| crystal | space group | method | remark | energy of mixing from InAl3O6 and InGa3O6 in the R3 structure [meV/atom] |
|---|---|---|---|---|
| InAlGa2O6 | R3, No. 146 | SCAN | doubtful: it includes the strain energy of another functional's geometry | 2.792 |